Simulation summary

We ran r2SCAN on a substitutional Si impurity at the Sb site (SiSb) in monoclinic Na$_2$BiSbTe$_4$ [P2/m, #10] (1/4 substitution) and found that its total magnetic moment per cell is 1 μ_B and its maximum spin magnetic moment on a single atom is 0.202 μ_B.

We ran HSE06 on rhombohedral MgHf$_3$N [R$\bar{3}$m, #166] and found that its mean density of states in a window of roughly ±0.4 eV centred on E$_F$ is 0.421 states/eV per atom.

When monoclinic GeBiTe$_3$ [C2/m, #12] is calculated with PBEsol, the ΔH$_f$ is -0.10 eV/atom.

We ran r2SCAN on monoclinic Pt$_2$AuAg$_8$ [C2/m, #12] and found that its smallest interatomic separation is 2.809 Å.

We ran PBEsol on tetragonal SrRuRhSi$_2$ [I$\bar{4}$m2, #119] and found that its ΔH$_f$ is -0.83 eV/atom.

We ran r2SCAN on the orthorhombic K$_2$TlCl$_3$(001) surface [Immm, #71] (slab thickness = 20.0 Å) and found that its valence band maximum below the vacuum level is 5.17 eV.

When the trigonal Al$_4$PAs$_3$(11$\bar{2}$0) surface [P3m1, #156] (slab thickness = 7.9 Å) is calculated with r2SCAN, the calculated band gap E$_g$ is 2.15 eV.

When monoclinic Mg$_4$Pt$_2$Ga$_3$ [C2/m, #12] is calculated with HSE06, the mean density of states in a window of roughly ±0.2 eV centred on E$_F$ is 0.205 states/eV per atom.

When the hexagonal cadmium oxide(0001) surface [P6$_3$/m, #176] (slab thickness = 3.7 Å) is calculated with HSE06, the calculated band gap E$_g$ is 2.85 eV. In experiments on bulk CdO (phase not stated), the optical gap is 2.1 eV (table mostly from optical gaps).

When the (110) surface of Tl2Cu2SnSe4 [Fmm2] (16.0 Å film) is calculated with PBEsol, the electron affinity (EA) is 4.64 eV.

When tetragonal Ba$_2$Au$_5$As$_3$ [P$\bar{4}$m2, #115] is calculated with PET-OMat-S (machine-learned potential), the elastic stiffness coefficient c$_{44}$ is 14.32 GPa, the Poisson's ratio (Voigt–Reuss–Hill average) is 0.376, the polycrystalline P-wave velocity is 2.927 km/s, the transverse acoustic velocity v$_T$ in polycrystalline form is 1.304 km/s and the Debye temperature derived from elastic moduli is 150.1 K.

When tetragonal ZrTiAg [I4mm, #107] is calculated with PBEsol, the elastic stiffness coefficient c$_{13}$ is 107.6 GPa, the elastic stiffness coefficient c$_{33}$ is 151.0 GPa, the elastic stiffness coefficient c$_{44}$ is 71.72 GPa, the Poisson's ratio (Voigt–Reuss–Hill average) is 0.330, the polycrystalline P-wave velocity is 4.924 km/s and the transverse acoustic velocity v$_T$ in polycrystalline form is 2.482 km/s.